## alpha-quartz SiO$_{2}$, (O$_{i}$ + Zr$_{Si}$) complex, charge +2, spin 1, about C1 symmetry, nucleus: O with 1 Si at 1.62 Å and 1 Zr at 1.94 Å, 2.62 Å from the atom with the most spin
DD-PBE0 on HSE06 geometries results
isotropic part of the ¹⁷O hyperfine tensor: -3.04 MHz
oxygen-17 anisotropic hyperfine constant b, defined by A∥ = a + 2b: -1.73 MHz
¹⁷O quadrupole coupling constant: -3.12 MHz
integrated spin magnetization in the atom's Voronoi volume: 0.015 electrons

## tetragonal TiSrO$_{3}$, Cu$_{Ti}$ defect, charge -1, spin 1, about C1 symmetry, nucleus: O with 1 Ti at 1.88 Å, 1 Cu at 1.99 Å and 3 Sr at 2.65 to 2.73 Å, 1.99 Å from the atom with the most spin, mean of 3 alike
DD-PBE0 on HSE06 geometries results
remark: some of the distortion may be the host's own
isotropic part of the ¹⁷O hyperfine tensor: -28.3 MHz
oxygen-17 anisotropic hyperfine constant b, defined by A∥ = a + 2b: -10.5 MHz
¹⁷O quadrupole coupling constant: -3.53 MHz
integrated spin magnetization in the atom's Voronoi volume: 0.119 electrons

## alpha-Al$_{2}$O$_{3}$, In$_{Al}$ defect, charge +1, spin 1/2, about C1 symmetry, nucleus: O with 4 Al at 1.89 to 2.10 Å, 2.39 Å from the atom with the most spin
DD-PBE0 on HSE06 geometries results
isotropic part of the ¹⁷O hyperfine tensor: -43.5 MHz
oxygen-17 anisotropic hyperfine constant b, defined by A∥ = a + 2b: -58.0 MHz
¹⁷O quadrupole coupling constant: -4.75 MHz
integrated spin magnetization in the atom's Voronoi volume: 0.347 electrons

## IGZO in P2/m, no. 10, Tc substituting for Ga, Ga and Zn ordered in rows, charge +2, spin 1, about Cs symmetry, nucleus: O with 1 Tc at 1.78 Å and 2 Zn at 2.09 Å, 1.78 Å from the atom with the most spin
PBEsol on HSE06 geometries results
isotropic part of the ¹⁷O hyperfine tensor: -1.77 MHz
oxygen-17 anisotropic hyperfine constant b, defined by A∥ = a + 2b: -11.2 MHz
¹⁷O quadrupole coupling constant: 5.23 MHz
integrated spin magnetization in the atom's Voronoi volume: 0.127 electrons

## monoclinic HfO$_{2}$ in P2$_{1}$/c, no. 14, Mn$_{Hf}$ defect, charge -2, spin 5/2, about C1 symmetry, nucleus: O with 3 Hf at 2.09 to 2.15 Å and 1 Mn at 2.44 Å, 2.44 Å from the atom with the most spin
HSE results
isotropic part of the ¹⁷O hyperfine tensor: -4.79 MHz
oxygen-17 anisotropic hyperfine constant b, defined by A∥ = a + 2b: -1.09 MHz
¹⁷O quadrupole coupling constant: 1.64 MHz
η: 0.44
integrated spin magnetization in the atom's Voronoi volume: 0.030 electrons
s-orbital spin population in the atom's PAW sphere: 0.003 electrons

## monoclinic ZrO2 in P21/c, Al on Zr's site, charge +1, spin 1, about C1 symmetry, nucleus: O with 3 Zr at 2.03 to 2.21 Å, 2.73 Å from the atom with the most spin
r2SCAN on HSE06 geometries results
remark: a lower, rearranged state exists; in a test radical the isotropic part was over 25% off the all-electron value
isotropic part of the ¹⁷O hyperfine tensor: -6.91 MHz
oxygen-17 anisotropic hyperfine constant b, defined by A∥ = a + 2b: -5.42 MHz

## β-Ga$_{2}$O$_{3}$, (O$_{i}$ + Si$_{Ga}$) complex, charge 0, spin 1/2, on the Ga site with 4 O at a mean 1.84 Å, about C1 symmetry, nucleus: O with 1 Si at 1.76 Å, 2 Ga at 1.92 to 2.02 Å and 1 O at 2.01 Å, 2.01 Å from the atom with the most spin
r2SCAN on HSE06 geometries results
remark: this charge is never the stable one; in a test radical the isotropic part was over 25% off the all-electron value
isotropic part of the ¹⁷O hyperfine tensor: -66.9 MHz
oxygen-17 anisotropic hyperfine constant b, defined by A∥ = a + 2b: -45.4 MHz

## rutile GeO$_{2}$ in P4$_{2}$/mnm, no. 136, (V$_{O}$ + N$_{O}$) complex, charge +2, spin 1/2, about C2v symmetry, nucleus: O with 3 Ge at 1.76 to 1.90 Å, 2.99 Å from the atom with the most spin, mean of 2 alike
HSE results
isotropic part of the ¹⁷O hyperfine tensor: 0.96 MHz
oxygen-17 anisotropic hyperfine constant b, defined by A∥ = a + 2b: -0.14 MHz
¹⁷O quadrupole coupling constant: 7.77 MHz
η: 0.09
integrated spin magnetization in the atom's Voronoi volume: -0.002 electrons
p-orbital spin population in the atom's PAW sphere: -0.002 electrons

## ZrHfO$_{4}$ in Pc, no. 7, Cu$_{Hf}$ defect, polar orthorhombic phase, Hf and Zr in alternate (001) planes, charge +2, spin 3/2, about C1 symmetry, nucleus: O with 1 Hf at 2.04 Å, 1 Zr at 2.15 Å and 1 O at 2.31 Å, 2.88 Å from the atom with the most spin
PBEsol on HSE06 geometries results
remark: a lower, rearranged state exists
isotropic part of the ¹⁷O hyperfine tensor: -7.49 MHz
oxygen-17 anisotropic hyperfine constant b, defined by A∥ = a + 2b: -29.2 MHz
¹⁷O quadrupole coupling constant: -8.82 MHz
integrated spin magnetization in the atom's Voronoi volume: 0.573 electrons

## wurtzite ZnO, Mn$_{Zn}$ defect, charge +1, spin 2, about Cs symmetry, nucleus: O with 1 Mn at 1.94 Å and 3 Zn at 2.00 to 2.02 Å, 1.94 Å from the atom with the most spin
r2SCAN on HSE06 geometries results
remark: in a test radical the isotropic part was over 25% off the all-electron value
isotropic part of the ¹⁷O hyperfine tensor: -12.4 MHz
oxygen-17 anisotropic hyperfine constant b, defined by A∥ = a + 2b: 2.03 MHz

## rutile SnO$_{2}$, O$_{i}$ defect, charge +1, spin 1/2, about C1 symmetry, nucleus: O with 3 Sn at 2.05 to 2.10 Å, 2.67 Å from the atom with the most spin
HSE results
isotropic part of the ¹⁷O hyperfine tensor: -3.60 MHz
oxygen-17 anisotropic hyperfine constant b, defined by A∥ = a + 2b: -2.14 MHz
¹⁷O quadrupole coupling constant: 6.74 MHz
η: 0.32
integrated spin magnetization in the atom's Voronoi volume: 0.011 electrons
s-orbital spin population in the atom's PAW sphere: 0.001 electrons

## HfSiO4 in I41/amd, P on Si's site, charge -2, spin 1/2, about C1 symmetry, nucleus: O with 1 P at 1.68 Å and 2 Hf at 2.09 to 2.19 Å, 1.68 Å from the atom with the most spin
HSE results
remark: this charge is never the stable one
isotropic part of the ¹⁷O hyperfine tensor: -59.1 MHz
oxygen-17 anisotropic hyperfine constant b, defined by A∥ = a + 2b: -17.6 MHz
¹⁷O quadrupole coupling constant: -3.10 MHz
η: 0.59
integrated spin magnetization in the atom's Voronoi volume: 0.112 electrons
s-orbital spin population in the atom's PAW sphere: 0.007 electrons